crystal	symmetry	case	functional	surface energy [J/m²]
NaRhSe2	R-3m	(11-20) surface, 7.6 Å film	PBEsol	0.87